Pt<sub>4</sub>S<sub>2</sub>Se<sub>5</sub>Te [P3m1, No. 156], (0001)-plane biaxial strain: +0.5%
functional: r2SCAN+rVV10
density of states within about 0.4 eV of the Fermi level: 0.256 states/eV per atom

Ta<sub>5</sub>NbCN<sub>2</sub> [P3m1, No. 156]
functional: DFT-HSE06
remark: doubtful
density of states within about 0.2 eV of the Fermi level: 0.308 states/eV per atom

Y<sub>5</sub>P [C2/m, No. 12]
functional: DFT-r2SCAN
volume: 31.2 Å³/atom

Pb<sub>3</sub>ZnSTe<sub>2</sub>Se [Pm, No. 6]
functional: DFT-HSE06
theoretical band gap: 1.21 eV

Ca<sub>2</sub>SeF<sub>2</sub> [I4/mmm, No. 139]
functional: DFT-r2SCAN
static dielectric constant: 14.4

AlB<sub>2</sub>N<sub>3</sub> [P-4m2, No. 115], at 4.5 GPa
functional: DFT-r2SCAN
volume: 7.2 Å³/atom

2H-ScCuO2 [P63/mmc], -3% uniaxial strain along [1-100]
functional: DFT-r2SCAN
remark: without LO-TO splitting
highest zone-center phonon: 748 cm-1

CsLiCdO<sub>2</sub> [C2/m, No. 12]
functional: DFT-r2SCAN
formation energy: -1.47 eV/atom